Calculated properties

[r2SCAN meta-GGA] Na₂SiS₃ (#36): high-frequency dielectric constant = 3.52, lowest zone-center optical phonon frequency = 73 cm-1, maximum phonon frequency ω_max at Γ (with NAC) = 619 cm-1, mean polar phonon frequency = 187 cm-1